{"formula": "SnGaAu", "sg": "F-43m", "xc": "r2SCAN", "electron-phonon coupling constant λ": 0.668, "electrons' mean free path at 300 K [nm]": 7.910}
{"formula": "ordered Mg0.4Cd0.4Hg0.2Te", "sg": "R3m", "case": "at p = 3 GPa", "xc": "r2SCAN", "remark": "without LO-TO splitting", "highest zone-center phonon [cm⁻¹]": 293}
{"formula": "half-Heusler SnCoV", "sg": "F-43m", "xc": "PBEsol", "remark": "doubtful", "static dielectric constant": 47.9}
{"formula": "InHfSc2C", "sg": "P4/mmm", "xc": "HISS+SOC", "bulk modulus [GPa]": 127}
{"formula": "PdSi2", "sg": "Fm-3m", "xc": "HSEsol", "density of states within about 0.4 eV of the Fermi level [states/eV per atom]": 0.225}
{"formula": "C40 VSi2", "xc": "optB88-vdW", "density of states within about 0.2 eV of the Fermi level [states/eV per atom]": 0.580}
{"formula": "W3NbTa2C4", "sg": "Pm", "xc": "mBEEF", "remark": "doubtful: it includes the strain energy of another functional's geometry", "energy of mixing from TaNb2C2 and TaW2C2 in the R-3m structure [meV/atom]": -0.149}
{"formula": "AuAg2K3Cl6", "sg": "C2/m", "xc": "r2SCAN", "remark": "doubtful", "hole mass (harmonic mean over directions) [m_e]": 3.421}
{"formula": "SiGe4C", "sg": "Cm", "xc": "SevenNet-l3i5 (machine-learned potential)", "remark": "doubtful: it relaxed to a cell whose proportions differ from the given one's by over 8%", "bulk modulus [GPa]": 68}
{"formula": "Zn3AuPt2", "sg": "P4/mmm", "xc": "MS0", "density of states within about 0.2 eV of the Fermi level [states/eV per atom]": 0.243}
{"formula": "vacancy-ordered double perovskite Rb2SeBr6", "sg": "Fm-3m", "xc": "r2SCAN", "formation energy [eV per atom]": -1.17}
{"formula": "In2BiTe", "sg": "R-3m", "xc": "LDA", "formation energy [eV per atom]": -0.15}
{"formula": "ZnNiPtTi", "sg": "I-4m2", "xc": "PBEsol", "elastic constant C33 [GPa]": 290.3, "elastic constant C44 [GPa]": 95.98, "Poisson's ratio (Hill average)": 0.349}
{"formula": "K2GaCoO4", "sg": "Pm", "xc": "r2SCAN", "magnetic moment [μB per atom]": 0.00}
{"formula": "SrPbSn2O6", "sg": "R3", "case": "+0.8% uniaxial strain along [0001]", "xc": "PBEsol", "volume [Å³ per atom]": 15.0}
{"formula": "Au4Rh4Pt", "sg": "I4/mmm", "xc": "r2SCAN", "remark": "doubtful", "density of states within about 0.4 eV of the Fermi level [states/eV per atom]": 1.027}
{"formula": "BaSeI", "sg": "C2/m", "xc": "PBEsol", "volume [Å³ per atom]": 37.6}
{"formula": "Mo2VHf2", "sg": "R-3m", "xc": "PBEsol", "elastic constant C33 [GPa]": 273.7, "elastic constant C44 [GPa]": 55.07, "Poisson's ratio (Hill average)": 0.358, "longitudinal speed of sound in a polycrystal [km/s]": 4.412, "transverse speed of sound in a polycrystal [km/s]": 2.073, "elastic Debye temperature [K]": 271.0}
{"formula": "FeCrW2", "sg": "Fm-3m", "xc": "v2-sregTM", "remark": "doubtful", "mean Fermi velocity [10⁵ m/s]": 3.258}
{"formula": "ordered Sr1.5Ca0.5SO", "sg": "P4/mmm", "xc": "PBEsol", "remark": "doubtful: the cell and its end members may not have kept one structure", "energy of mixing from Sr3CaO4 and Sr3CaS4 in the Pm-3m structure [meV/atom]": 266.3}
{"formula": "elpasolite CuKCs2F6", "xc": "HSE12", "remark": "without LO-TO splitting", "highest zone-center phonon [cm⁻¹]": 508}
{"formula": "Cu3AuNi2", "sg": "P4/mmm", "xc": "HISS", "lowest optical phonon at the zone centre (negative if imaginary) [cm⁻¹]": 93.87}
{"formula": "PtTiO4", "sg": "I41md", "xc": "HSE06", "calculated band gap [eV]": 2.34}
{"formula": "MgSe", "sg": "P42/mnm", "case": "+0.8% equibiaxial strain in (100)", "xc": "r2SCAN+D3(BJ)", "static dielectric constant": 6.5}